## BaTiO3 in P4mm, cleavage on the (101) plane, tetragonal perovskite structure, cut between atomic planes 0.05 Å apart, with O outermost on both sides
DFT (r2SCAN) results
remark: in r2SCAN the structure is unstable, or nearly so, even before it's strained
decohesion stress at 1.4 Å opening without atomic relaxation: 15.0 GPa
decohesion stress at 1.9 Å opening without atomic relaxation: 9.40 GPa
decohesion stress at 2.6 Å opening without atomic relaxation: 4.05 GPa
decohesion stress at 3.6 Å opening without atomic relaxation: 1.18 GPa